Simulation summary

Calculations on tin substituting for indium (SnIn) in NaCl-type InAs (1 out of 16) with DFT (LDA) (remark: doubtful: it includes the strain energy of another functional's geometry) yield a substitutional energy of -0.1 eV.
Calculations on hafnium substituting for tantalum (HfTa) (site 1 of 2) in Ta₄InC₂P (#187) (1 out of 16) with DFT (LDA) (remark: doubtful: it includes the strain energy of another functional's geometry) yield a substitutional energy of -0.8 eV.
Calculations on tellurium substituting for sulfur (TeS) (site 1 of 4) in Li₂CoGeS₄ (#7) (1 out of 16) with DFT (r2SCAN) yield a substitutional energy of 1.2 eV.
Calculations on yttrium substituting for lanthanum (YLa) in LaPd₇ (#225) (1 out of 4) with hybrid DFT (HSE06) yield a substitutional energy of -0.2 eV.
With PET-OMat-S (machine-learned potential), we obtain for nitrogen substituting for arsenic (NAs) (site 2 of 3) in In₈As₇Sb (#146) (1 out of 14) a substitutional energy of 1.3 eV.
Calculations on aluminum substituting for germanium (AlGe) (4-fold site) in Ca₂Pd₄SnGe₃ (#21) (1 out of 9) with DFT (PBEsol) yield a substitutional energy of -0.5 eV.
With DFT (r2SCAN), we obtain for sulfur substituting for tellurium (STe) (6-fold site) in K₂Te₃ (#62) (1 out of 24) a substitutional energy of 0.2 eV.
With hybrid DFT (HSE06), we obtain for scandium substituting for indium (ScIn) in antiperovskite Ni₃InN (1 out of 8) a substitutional energy of -0.9 eV.
With rev-vdW-DF2, we obtain for indium substituting for gallium (InGa) in Zr₃Ru₄Ga (#166) (1 out of 4) (remark: doubtful: it includes the strain energy of another functional's geometry) a substitutional energy of 0.5 eV.
Calculations on Te substituting for I in Sr4AuN2I (R-3m) (1 in 4) with DFT (r2SCAN) yield a substitutional energy of 1.7 eV.
Calculations on Pd substituting for Al in Pt3Al (I4/mcm) (1 in 8) with DFT (PBEsol) yield a substitutional energy of 3.3 eV.
With DFT (PBEsol), we obtain for Bi substituting for Pb in YCuPbS3 (Pnma) (1 in 8) (remark: doubtful) a substitutional energy of 1.5 eV.
With hybrid DFT (HSE06), we obtain for yttrium substituting for zirconium (YZr) in Th3P4-type Zr₃N₄ (1 out of 12) (remark: doubtful: it includes the strain energy of another functional's geometry) a substitutional energy of 2.0 eV.
With AM05, we obtain for iridium substituting for cadmium (IrCd) in CdP₂ (#33) (1 out of 16) (remark: doubtful: it includes the strain energy of another functional's geometry) a substitutional energy of 1.1 eV.
Calculations on tellurium substituting for arsenic (TeAs) (next to 4 In) in In₃Ga₂As₂Sb₃ (#160) (1 out of 8) with DFT (r2SCAN) (remark: doubtful) yield a substitutional energy of 0.4 eV.
Calculations on molybdenum substituting for tungsten (MoW) in WAl₅ (#182) (1 out of 6) with DFT (PBEsol) yield a substitutional energy of -0.5 eV.
With MS-B86bl, we obtain for osmium substituting for iron (OsFe) in Mn₃Fe₂Ge₃ (#193) (1 out of 8) (remark: doubtful: it includes the strain energy of another functional's geometry) a substitutional energy of 0.7 eV.
With r²SCAN+rVV10, we obtain for iodine substituting for tellurium (ITe) in CoTeBr (#8) (1 out of 12) a substitutional energy of 0.1 eV.
With DFT (PBEsol), we obtain for iridium substituting for nickel (IrNi) (site 1 of 2) in Ni₄ZnO₈ (#166) (1 out of 8) (remark: not the ground state; doubtful: the cells may differ in a second way, such as a distortion that only some of them made, so their differences needn't come from the stated change) a substitutional energy of 0.8 eV.
Calculations on lithium substituting for copper (LiCu) in PdCu₄Sb (#216) (1 out of 16) with r²SCAN+rVV10 (remark: doubtful: it includes the strain energy of another functional's geometry) yield a substitutional energy of -0.4 eV.
Calculations on titanium substituting for molybdenum (TiMo) in MgMo₂Si₂ (#127) (1 out of 12) with DFT (LDA) (remark: doubtful: it includes the strain energy of another functional's geometry) yield a substitutional energy of -0.6 eV.
With MS-PBEl, we obtain for yttrium substituting for zirconium (YZr) (site 2 of 3) in Zr₃TiSb₂As₂ (#156) (1 out of 12) a substitutional energy of -0.3 eV.
Calculations on lead substituting for indium (PbIn) in CuInSiTe₄ (#82) (1 out of 5) with r²SCAN+SOC (remark: doubtful: it includes the strain energy of another functional's geometry) yield a substitutional energy of 1.1 eV.
Calculations on Ga substituting for In in InAl2C (P63/mmc) (1 in 8) with PET-MAD-S 1.6 (machine-learned potential) yield a substitutional energy of -0.2 eV.
With DFT (r2SCAN), we obtain for ruthenium substituting for niobium (RuNb) in NbCo₂ (#227) (1 out of 8) (remark: doubtful: the cells may be in different spin or electronic states, so their differences needn't come from the stated change) a substitutional energy of -2.4 eV.
With BEEF-vdW, we obtain for a sodium substitutional (NaSi) (site 2 of 3) in open-framework Si (Si24) (#63) (1 out of 36) (remark: doubtful: it includes the strain energy of another functional's geometry) a substitutional energy of 2.9 eV.
Calculations on manganese substituting for magnesium (MnMg) in Mg₃Pd₂AuGa₃ (#189) (1 out of 9) with SevenNet-l3i5 (machine-learned potential) yield a substitutional energy of 1.0 eV.
Calculations on In substituting for Hg in AgHg2BS4 (Pmn21) (1 in 8) with DFT (PBEsol) yield a substitutional energy of 0.1 eV.
With PET-OMat-S (machine-learned potential), we obtain for Al substituting for Zn in Ba3Au2Zn2P4 (P-3m1) (1 in 8) a substitutional energy of -0.2 eV.
Calculations on phosphorus substituting for sulfur (PS) (next to 2 Hg and 4 Mg) in Mg₃HgS₄ (#65) (1 out of 16) with DFT (PBEsol) yield a substitutional energy of 2.2 eV.
With r²SCAN+D4, we obtain for gallium substituting for mercury (GaHg) in Mg₃HgTe₄ (#215) (1 out of 4) a substitutional energy of 0.5 eV.
Calculations on Zr substituting for V in MgV2Ga4 (I4/mmm) (1 in 8) with DFT (r2SCAN) (remark: doubtful: the cells may be in different spin or electronic states, so their differences needn't come from the stated change) yield a substitutional energy of -1.6 eV.